r²SCAN ΔSCF on HSE06 geometries run on HfO2/SiO2 on Si(001), O atom (bonded to 2 Si at 1.60 to 1.68 Å with an angle of 146°; 2.5 Å from the defect's centre; at the Si/SiO2 interface at the channel's upper face) at interstitial H (charge +1; 0.9 Å into the Si from the Si/SiO2 interface at the channel's upper face) in a stack (remark: atoms' shifts narrowly missed their lab check; one small model of the interface) finished: E_B(O 1s) − mean E_B(O 1s, interior of defect-free a-SiO2 on the upper channel face) = -0.05 eV